We ran AM05 on Cs2CrClBr5 in No. 107 (FM state) and found that its magnetic moment is 0.23 Bohr magnetons per atom.
We ran PET-MAD-S 1.6 (machine-learned potential) on Ga5P2AsSb2 in No. 160 (remark: without LO-TO splitting) and found that its highest Γ-point phonon frequency is 368 cm^-1.
We ran PET-MAD-S 1.6 (machine-learned potential) on Hf2NbMo3 in No. 166 and found that its G_VRH is 62.06 GPa, its Hill-averaged Young's modulus is 165.9 GPa, its elastic tensor component C11 is 255.6 GPa, its elastic tensor component C12 is 139.0 GPa, its elastic tensor component C13 is 110.0 GPa and its elastic tensor component C33 is 297.5 GPa.
We ran PET-OMat-S (machine-learned potential) on CoPt3 in No. 123 and found that its ΔE_f is -0.08 eV atom⁻¹.
We ran PET-OMat-S (machine-learned potential) on ZrRuCoGa in No. 216 and found that its bulk modulus K is 179 GPa.
When Ni2CoAl4 in No. 123 is calculated with PBEsol, the transverse acoustic velocity v_T in polycrystalline form is 3.726 km s⁻¹ and the Debye temperature derived from elastic moduli is 527.5 K.
We ran r2SCAN+D3(BJ) on Pt2Se3 in No. 166 and found that its average DOS within approximately ±0.2 eV of the Fermi level is 0.240 states/eV per atom.
We ran LDA on K2CdSn in No. 63 and found that its average volume per atom is 33.8 Å^3/atom.
We ran r2SCAN on ordered Mg0.6Hg0.4Te in No. 119 and found that its elastic tensor component C13 is 32.98 GPa, its elastic tensor component C33 is 47.65 GPa, its elastic tensor component C44 is 19.50 GPa, its ν_VRH is 0.340, its longitudinal wave velocity of the polycrystalline aggregate is 3.260 km s⁻¹ and its transverse acoustic velocity v_T in polycrystalline form is 1.604 km s⁻¹.
When TaTi2SiC4 in P3m1 (-3% biaxial strain in the (10-10) plane) is calculated with r2SCAN, the average DOS within approximately ±0.2 eV of the Fermi level is 0.249 states/eV per atom, the strain energy is 23.95 meV/atom and the average in-plane normal stress (+ tensile, − compressive) is -10.20 GPa.
When Ti2CrCN2 in No. 42 (under 8 GPa pressure) is calculated with r2SCAN, the average DOS within approximately ±0.4 eV of the Fermi level is 0.262 states/eV per atom and the highest spin moment of any atom is 2.234 μ_B.
When Ru4Rh2NiAl7 in No. 12 is calculated with r2SCAN, the ΔE_f is -0.90 eV atom⁻¹.
We ran r2SCAN+D3(BJ) on TiSn2NbSe8 in No. 156 and found that its bulk modulus K is 36 GPa.
We ran PBEsol on Na2Nb2SeS5 in Cm and found that its ΔE_f is -1.02 eV atom⁻¹.
When La2Ir3CuGa4 in P-4m2 (-1% biaxial strain in the (110) plane) is calculated with r2SCAN, the lattice constant a is 4.263 Å, the lattice constant c is 10.35 Å, the theoretical density is 10.57 g/cm^3, the average distance from each atom to its closest neighbor is 2.648 Å, the shortest bond length from La to its first coordination sphere is 3.210 Å and the maximum distance from La to its first-shell neighbors is 3.360 Å.
We ran TM on InPbBi in No. 62 (remark: doubtful) and found that its average DOS within approximately ±0.4 eV of the Fermi level is 0.496 states/eV per atom.
As measured, LaF3 (P-3c1) has a formation enthalpy of -405 kcal/mol (298 K). We ran PBEsol on lanthanum fluoride (LaF3) in No. 194 and found that its ΔE_f is -4.15 eV atom⁻¹.
We ran M08-SO on Na4UO5 in No. 87 and found that its computed E_g (direct) is 8.270 eV.
We ran PET-MAD-S 1.6 (machine-learned potential) on Na2AgAsS4 in I-4 and found that its average volume per atom is 23.1 Å^3/atom.
We ran LDA on Ag9Au in No. 47 (remark: doubtful: it includes the strain energy of another functional's geometry) and found that its ΔE_f is 0.02 eV atom⁻¹.
We ran r2SCAN on cubic RbCdF3 in Pm-3m and found that its ΔE_f is -2.71 eV atom⁻¹.
When Hg4P6N12S in No. 217 is calculated with PBEsol, the ΔE_f is -0.29 eV atom⁻¹.
When Y2PtZn in No. 123 is calculated with AM05, the average DOS within approximately ±0.2 eV of the Fermi level is 0.608 states/eV per atom and the mean Fermi speed is 4.495 10⁵ m/s.
We ran PBEsol on VSn2PtSe8 in No. 156 (uniaxially strained by -0.8% along [0001]) and found that its magnetic moment is 0.11 Bohr magnetons per atom.